Simulation summary

a-Sb-S (49 at.% S, balance Sb) | r2SCAN+rVV10 (remark: a learned potential made the glass) | density 4.539 g/cm³ | Young's modulus 21.954 GPa | mean coordination 2.583 | mean bond length 2.591 Å | formation energy -0.132 eV/atom
a-IGTO (In:Ga:Sn = 48:32:20) | r2SCAN+rVV10 (remark: a learned potential made the glass) | density 6.41 g/cm³